Task: estimate the DFT (PBEsol) result for ZrTa2C [Cmmm].
Answer: volume 15.9 Å³ per atom